Computed values

compound, system, method, remark, result
polar o-phase (Pca21) HfO₂ (100) film with 6 layers of metal ions and vacuum on both sides, "c as the polar axis, 1 O removed from each side per 25 Å² cell, 2 Cl added for every O removed", r2SCAN+rVV10, not checked against measurements; the k-mesh can miss a band edge, "EA (bulk band edge, mean of both faces) 3.64 eV"
polar o-phase (Pca21) ZrO₂ (111) film with 5 layers of metal ions and vacuum on both sides, "P ∥ c, 3 NH₃(ads) per face, 46 Å² cell", one-shot HSE06 on r2SCAN+rVV10 orbitals and geometries, not checked against measurements; the lowest empty level may be a vacuum state; sensitive to the arrangement of H; the k-mesh can miss a band edge, electron affinity of the positive polar surface 0.66 eV; electron affinity of the negative polar surface 1.97 eV; calculated bandgap energy (counting any surface states) 3.21 eV